Calculated properties

1. diamond cubic Si (No. 227), In_{Si}–Ga_{Si} complex, μ_tot(q = -1) = 1 μB, μ_tot(q = -2) = 0 μB: HISS + one-dimensional multiphonon theory with HSE06 coupling (remark: the pair isn't bound at some charges; depends on where the coupling is taken; such values missed their lab check badly, and real capture can be far faster) direct multiphonon electron capture cross-section at 300 K, charge state -1 1.4e-18 cm²